Simulation summary

r²SCAN shifted to the HSE06 gap predicts that Cu2O(SO4) in Pnnm has a direct absorption edge (α = 1 μm⁻¹) of 3.03 eV, a calculated E_onset − Eg of 0.17 eV, a direct absorption edge (α = 10 μm⁻¹) of 3.13 eV, a direct contribution to the absorption coefficient at 589 nm of 0.00 per μm and an ideal PCE at 0.5 μm absorber thickness (direct transitions only) of 4.4 %.
r²SCAN shifted to the HSE06 gap gives GdSF in P4/nmm a real part of the refractive index at 589 nm with the electric field perpendicular to c of 2.55 and a refractive index for 589 nm light polarised parallel to the c-axis of 2.31.
DFT (r2SCAN) gives double perovskite barium indium tantalate a highest zero-field quadrupole resonance frequency of the O nuclei of 0.681 MHz.
DFT (r2SCAN) gives Sr2Au7Ga2 in C2/m an ε1 at 633 nm of -11 and a dielectric loss factor ε″ at 633 nm wavelength of 10.
DFT (r2SCAN) predicts that Zr7In3N2 in Cmmm has a maximum ρλ over the transport axes of 38.6 ×10⁻¹⁶ Ω m².
DFT (r2SCAN) predicts that Ti5WPd4 in P4/mmm has a V/N of 15.8 Å³/atom.
r²SCAN+rVV10 predicts that W3MoTe6Se2 in P3m1 has a mh* (ab plane) of 0.52 m_0.
DFT (r2SCAN) predicts that Mg8Zn2Ga in C2/m has a reflectivity (450 nm) of 83 %, a reflectivity (550 nm) of 82 %, a reflectivity (633 nm) of 80 % and a reflectivity (650 nm) of 80 %.
DFT (r2SCAN) gives Mn2Fe7 in P-3m1 an ε1 at 633 nm of -0.09 and a dielectric loss factor ε″ at 633 nm wavelength of 14.
DFT (r2SCAN) gives La2Rh4CuP3 in P-4m2 a La 5d electron count per atom (filled states) of 2.2, an occupied La 5d band centre relative to EF of -3.07 eV, a La 4f electron count per atom (filled states) of 0.2, an occupied La 4f band centre relative to EF of -2.24 eV, a Rh 4d electron count per atom (filled states) of 8.3 and an occupied Rh 4d band centre relative to EF of -3.12 eV.
DFT (r2SCAN) predicts that Pb2MgWO6 in Pnma has a mean atoms-in-molecules (AIM) basin volume for Pb of 19.8 Å^3, a mean atoms-in-molecules (AIM) basin volume for Mg of 4.7 Å^3, a mean atoms-in-molecules (AIM) basin volume for W of 8.6 Å^3 and a mean atoms-in-molecules (AIM) basin volume for O of 12.9 Å^3.
r²SCAN+rVV10 predicts that Ni2P2Se3S3 in P1 has a bulk elastic modulus of 38 GPa.
DFT (r2SCAN) gives La2RhAuCd4 in Amm2 an ε1 at 633 nm of 6.7 and a dielectric loss factor ε″ at 633 nm wavelength of 21.
DFT (r2SCAN) gives Sc2ZrGa6 in P6/mmm a mean Bader effective charge QB of Sc of 1.42 e, a mean Bader effective charge QB of Zr of 1.30 e and a mean Bader effective charge QB of Ga of -0.69 e.
DFT (r2SCAN) predicts that La2MgAg3Zn4 in P-4m2 has a modulus of the magnesium nuclear quadrupole coupling e²Qq/h of 5.34 MHz and a highest zero-field quadrupole resonance frequency of the Mg nuclei of 1.60 MHz.
DFT (r2SCAN) predicts that YCoAg in Cmcm (remark: metallic, and in good metals electrons carry most of the heat) has a B/G ratio of 2.55, a longitudinal sound velocity of 3.94 km/s, a vt of 2.00 km/s, a vm of 2.24 km/s, a ΘD of 247 K and a minimum lattice thermal conductivity of 0.61 W/m·K.
hybrid DFT (HSE06) predicts that LuCu2O4 in C2/c has a calculated smallest valence-to-conduction band separation at the same k-point of 1.88 eV.
DFT (r2SCAN) gives Pd7AuGa2 in I4/mmm a Ga 4p electron count per atom (filled states) of 1.9 and an occupied Ga 4p band centre relative to EF of -3.51 eV.
hybrid DFT (HSE06) predicts that Cu2NiPSe4 in P1 has a calculated smallest valence-to-conduction band separation at the same k-point of 0.56 eV.
DFT (r2SCAN) predicts that ScRuSn4 in I4/mcm has a scandium 3d density of states at the Fermi energy per eV per scandium atom of 0.82, a ruthenium 4d density of states at the Fermi energy per eV per ruthenium atom of 0.79, a tin 5s density of states at the Fermi energy per eV per tin atom of 0.059 and a tin 5p density of states at the Fermi energy per eV per tin atom of 0.22.
DFT (r2SCAN) predicts that Li2Nd2Ge3 in Cmcm has an elastic constant C11 of 133 GPa, an elastic constant C12 of 28.7 GPa, an elastic constant C13 of 46.1 GPa, an elastic constant C22 of 152 GPa, an elastic constant C23 of 28.7 GPa and an elastic constant C33 of 109 GPa.
r²SCAN+rVV10 gives Rb2TlTeS in P21/m a volume-specific absorption cross-section σ_abs/V of a small sphere in H₂O (400–700 nm) of 7.9 μm²/μm³ and a volume-specific absorption cross-section σ_abs/V of a small sphere in H₂O (700–1350 nm) of 13 μm²/μm³.
DFT (r2SCAN) gives Sr3Pt2Ga4 in C2/m an ε2^inter(3 eV) of 5.1 and an ε2^inter(5 eV) of 3.9.
r²SCAN+rVV10 shifted to the HSE06 gap gives LiZnBr3 in P21/m a zero-frequency electronic refractive index of 1.82, an electronic dielectric constant of 3.32, a n(589 nm) of 1.86, a zero-frequency electronic birefringence Δn(0) of 0.019, a double refraction for 589 nm light of 0.021 and a νd of 32.